DFT results

Crystal  Space group  Case  Functional  Remark  Result
TaSi2 (tantalum disilicide)  #180  freestanding 1.61 nm (10-10) film, atomic layers: 23, termination: Si on both faces, as-cut spacing to next Si layer: 0.66 Å, temperature: 300 K, transport direction: [1-210], projection: atomic spheres  r²SCAN  -  proportion of the total ballistic conductance G_bal in atomic plane 13 from the top (a plane of silicon) 1.0 %; proportion of the total ballistic conductance G_bal in atomic plane 14 from the top (a plane of silicon) 0.7 %; proportion of the total ballistic conductance G_bal in atomic plane 15 from the top (a plane of tantalum) 13.4 %; proportion of the total ballistic conductance G_bal in atomic plane 16 from the top (a plane of silicon) 0.9 %; proportion of the total ballistic conductance G_bal in atomic plane 17 from the top (a plane of silicon) 1.5 %; proportion of the total ballistic conductance G_bal in atomic plane 18 from the top (a plane of tantalum) 7.2 %
CuAl2 (copper dialuminide)  #140  freestanding 3.11 nm (110) film, 29-layer slab, Al-terminated on both sides, outermost Al–Al interlayer spacing 1.35 Å before relaxation, ordered H adlayer on the top surface at 4.9 atoms/nm², transport along [001] at 300 K, projected onto atomic spheres  r²SCAN  -  proportion of the total ballistic conductance G_bal in atomic plane 12 from the top (a plane of aluminum) 1.6 %; proportion of the total ballistic conductance G_bal in atomic plane 13 from the top (a plane of aluminum) 3.5 %; proportion of the total ballistic conductance G_bal in atomic plane 14 from the top (a plane of aluminum) 1.6 %; proportion of the total ballistic conductance G_bal in atomic plane 15 from the top (a plane of copper) 8.0 %; proportion of the total ballistic conductance G_bal in atomic plane 16 from the top (a plane of aluminum) 1.6 %; proportion of the total ballistic conductance G_bal in atomic plane 17 from the top (a plane of aluminum) 3.5 %
PdSi (palladium monosilicide)  #62  freestanding 0.97-nm-diameter nanowire oriented along the [100] direction, periodic Pd14Si14 cell of 28 atoms, current parallel to the wire at 300 K, weighted by atomic-sphere projections  r²SCAN  partly reconstructed from the ideal cut  fraction of the ballistic conductance carried by undercoordinated atoms 75.0 %
Re (rhenium)  #194  freestanding 2.95 nm (10-11) film, 28 atomic planes, top and bottom Re-terminated, each 0.35 Å from the next plane inward as cut, 300 K, [1-210] transport direction, from projections on atom-centered spheres  r²SCAN  -  G_layer/G_total (ballistic, layer 7 from the top) 3.2 %; G_layer/G_total (ballistic, layer 8 from the top) 3.0 %; G_layer/G_total (ballistic, layer 9 from the top) 3.3 %; G_layer/G_total (ballistic, layer 10 from the top) 3.4 %; G_layer/G_total (ballistic, layer 11 from the top) 3.2 %; G_layer/G_total (ballistic, layer 12 from the top) 3.2 %
Co  P63/mmc  free-standing 0.79 nm thick (0001) film, 4 atomic layers, with 9.6 N atoms/nm² adsorbed in an ordered layer on the top face, 300 K, current along [11-20], by projection on atomic spheres  GGA-PBEsol  a lower magnetic state may have been missed  fraction of the ballistic conductance carried by the adsorbed N atoms 3.4 %; G_layer/G_total (ballistic, layer 1 from the top) 30.0 %; G_layer/G_total (ballistic, layer 2 from the top) 24.8 %; G_layer/G_total (ballistic, layer 3 from the top) 17.9 %; G_layer/G_total (ballistic, layer 4 from the top) 23.8 %
Ta2Si  I4/mcm  free-standing 0.73 nm thick (110) film, 7 atomic layers, both faces Ta-terminated and cut 0.75 Å above the next Si layer, 300 K, current along [1-1-1], by projection on atomic spheres  r²SCAN  -  proportion of the total ballistic conductance G_bal in atomic plane 1 from the top (a plane of tantalum) 22.3 %; proportion of the total ballistic conductance G_bal in atomic plane 2 from the top (a plane of silicon) 3.8 %; proportion of the total ballistic conductance G_bal in atomic plane 3 from the top (a plane of tantalum) 11.4 %; proportion of the total ballistic conductance G_bal in atomic plane 4 from the top (a plane of tantalum) 25.0 %